Within DFT-HSE06, Sr4AuIn3 in Pmm2, No. 25 is found to have a ΔEf of -0.50 eV atom⁻¹.
Within r2SCAN+SOC, Pd4Ag2MgZn in P4/mmm, No. 123 is found to have a ΔEf of -0.41 eV atom⁻¹.
Ta5Rh in Cmmm, No. 65 was studied in PET-OMAD-S (machine-learned potential), where its ΔEf equals -0.19 eV atom⁻¹.
C14H18Ag2Cl4N2 in C2/m, No. 12 was studied in TPSS (remark: doubtful: it includes the strain energy of another functional's geometry), where its ΔEf equals -0.15 eV atom⁻¹.
Cu5Al4 in I4/mmm, No. 139 was studied in MACE-MPA-0 (machine-learned potential), where its ΔEf equals -0.17 eV atom⁻¹.
Ta3W3Ti2 in Immm, No. 71 was studied in DFT-HSE06, where its ΔEf equals -0.03 eV atom⁻¹.
Si3Sb4 in P-43m, No. 215 was studied in PET-OMat-S (machine-learned potential), where its ΔEf equals 0.21 eV atom⁻¹.
Within DFT-r2SCAN, Os5Ir in Amm2, No. 38 (remark: doubtful: it includes the strain energy of another functional's geometry) is found to have a ΔEf of -0.01 eV atom⁻¹.
Cs2PbF2Cl4 in I4/mmm was studied in DFT-HSE06, where its ΔEf equals -1.76 eV atom⁻¹.
CoCu3Al in I4mm, No. 107 was studied in RPA@PBEsol (remark: doubtful: it includes the strain energy of another functional's geometry), where its ΔEf equals -0.01 eV atom⁻¹.
C49 hafnium digermanide was studied in optB88-vdW (remark: doubtful: it includes the strain energy of another functional's geometry), where its ΔEf equals -0.40 eV atom⁻¹.
Within RPA@r2SCAN, VWIn in P3m1 is found to have a ΔEf of 0.22 eV atom⁻¹.